compound, space group, method, formation energy per atom [eV/atom], observed
MnBr2·4H2O, P21/c, r2SCAN+U+rVV10, -1.14, formation enthalpy -380.1 kcal/mol for MnBr2(H2O)4 (298 K)